compound	space group	system	functional	remark	theoretical strength as a fraction of the shear modulus (τth/μ)
niobium mononitride (NbN)	No. 225	fully relaxed (110)[001] shear deformation	DFT-r2SCAN	this method missed its lab check; in r2SCAN the structure is unstable, or nearly so, even before it's strained; another distortion may set in much earlier; earlier instabilities weren't tested	0.937